Calculated properties

Q: What does r²SCAN+D3(BJ)-ATM give for CsRb5OTe2 (Cm)?
A: The average high-frequency dielectric constant is 3.792 and the polarization-averaged long-wavelength refractive index is 1.947.

Q: What does DFT-r2SCAN give for Mg2Sb2O7 (C2/m)?
A: The average high-frequency dielectric constant is 3.208 and the polarization-averaged long-wavelength refractive index is 1.791.

Task: estimate the DFT-PBEsol result for Cd2MgZn3Te6 (P1) (remark: doubtful).
Answer: average high-frequency dielectric constant 8.357 and polarization-averaged long-wavelength refractive index 2.891

Task: estimate the DFT-r2SCAN result for In2Ga2AlP5 (Imm2).
Answer: average high-frequency dielectric constant 9.059 and polarization-averaged long-wavelength refractive index 3.010